formula & space group & theory & bulk modulus K [GPa] \\
\hline
C8O4S2 & Pnnm & rVV10 & 15 \\
Cs$_{2}$NiF$_{5}$ & P4/mmm & hybrid DFT (HSE06) & 23 \\
Sr5Pd & P4/mmm & DFT (PBEsol) & 18 \\
SrMgAg2Ga2 & P-3m1 & PET-OMat-S (machine-learned potential) & 47 \\